DFT results

## (110)-oriented silicon with hydrogen surface termination outside the reaction site, band of the rock of CH3 bonded to Si (mixed with the wag of SiH2 bonded to C and Si; Si-C stretch of CH3 bonded to Si; the lower in wavenumber of 2 such; one mode per cell) at the reacting site before the step SiH2CH3* → SiH* + CH4(g) (at two bonded surface atoms (Si-SiH2CH3 and Si-H)), 1.3 nm² per periodic cell
r²SCAN+rVV10 results
fraction of the band's vibrational character from the assigned motion: 42 %

## OH-terminated α-cristobalite SiO2(101) with 4.9 single Si-OH groups per nm², band of the torsion of CH3 bonded to C (one mode per cell) at the reacting site after the step O-H* + Si(nPr)Cl3 → O-Si(nPr)Cl2* + HCl, 1.6 nm² per periodic cell
r²SCAN+rVV10 results
remark: the product may have lower forms; less sure, as it couples to atoms that were held
fraction of the band's vibrational character from the assigned motion: 77 %

## hydroxylated α-Al2O3(0001) with a bridging OH density of 15.3 nm⁻², band of the Al-O stretch of OH bonded to two Al (mixed with the motion of the slab's own bonds; one mode per cell) at the reacting site after the step O-HfCl3* + H2O → O-HfCl2(OH)* + HCl (earlier: HfCl4 binds at O-H and loses Cl as HCl), 1.4 nm² per periodic cell
r²SCAN+rVV10 results
remark: the product may have lower forms; less sure, as it couples to atoms that were held
fraction of the band's vibrational character from the assigned motion: 55 %

## hydroxylated (-111) face of monoclinic-phase HfO2 with singly coordinated OH at 2.3 nm⁻² and bridging OH at 2.3 nm⁻², band of the bend of OH bonded to two Hf (mixed with the bend of CH bonded to two C; the higher in wavenumber of 2 such; one mode per cell) at the reacting site after the step OH* + aniline → NHPh* + H2O, 1.3 nm² per periodic cell
r²SCAN+rVV10 results
remark: the product may have lower forms
fraction of the band's vibrational character from the assigned motion: 64 %

## GaN(0001), with NH2 on three in four of the top Ga atoms and NH3 on the rest, band of the rock of NH2 bonded to Ga (mixed with the wag of NH2 bonded to Ga; the 2nd highest in wavenumber of 3 such; 4 modes per cell), 1.0 nm² cell
r²SCAN+rVV10 results
remark: the slab has an unscreened polarization field
fraction of the band's vibrational character from the assigned motion: 75 %

## β-Si3N4(0001) surface terminated with 6.0 NH2 and 6.0 NH per nm², band of the rock of CH3 bonded to Si (the highest in wavenumber of 3 such; 2 modes per cell) at the reacting site after the step N-H* + SiMe3Cl → N-SiMe2Cl* + CH4, 1.5 nm² per periodic cell
r²SCAN+rVV10 results
remark: the product may have lower forms
fraction of the band's vibrational character from the assigned motion: 66 %

## bare Mo(110), band of the up-and-down vibration of H bonded to three Mo (mixed with the in-plane vibration of H bonded to three Mo; 2 modes per cell) at the reacting site after the step H2 → H* + H* (H2 dissociates at a bond to H), 1.1 nm² cell
r²SCAN+rVV10 results
remark: the product may have lower forms
fraction of the band's vibrational character from the assigned motion: 68 %

## H-saturated Ge(100)-2×1 (two H per dimer, one on each Ge), band of the skeletal bend at N bonded to two C and Hf (mixed with the skeletal bend at Hf bonded to Ge and three N; the 2nd highest in wavenumber of 3 such; one mode per cell) at the reacting site after the step Ge-H* + Hf(NEtMe)4 → Ge-Hf(NEtMe)3* + HNEtMe, 1.3 nm² per periodic cell
r²SCAN+rVV10 results
remark: the product may have lower forms
fraction of the band's vibrational character from the assigned motion: 43 %

## AlN(0001), with NH2 on three in four of the top Al atoms and NH3 on the rest, band of the antisymmetric deformation of NH3 bonded to Al (mixed with the scissor of NH2 bonded to Al; 7 modes per cell), 1.0 nm² cell
r²SCAN+rVV10 results
remark: the slab has an unscreened polarization field
fraction of the band's vibrational character from the assigned motion: 80 %

## bare Ru(0001), band of the antisymmetric deformation of CH3 bonded to Si (mixed with the antisymmetric deformation of CH3 bonded to Ru and Si; 2 modes per cell) at the reacting site before the step Cl* + SiMe3* → SiMe3Cl (earlier: SiMe3Cl dissociates at its bond to Cl), 1.0 nm² cell
r²SCAN+rVV10 results
fraction of the band's vibrational character from the assigned motion: 75 %

## hydroxylated cubic bixbyite In2O3(111) at a bridging OH coverage of 3.4 per nm², band of the skeletal bend at Si bonded to three C and O (mixed with the skeletal bend at In bonded to six O; the lower in wavenumber of 2 such; one mode per cell) at the reacting site after the step O-H* + SiMe3(NMe2) → O-SiMe3* + HNMe2, 1.8 nm² per periodic cell
r²SCAN+rVV10 results
remark: noisy force constants; the product may have lower forms; less sure, as it couples to atoms that were held
fraction of the band's vibrational character from the assigned motion: 43 %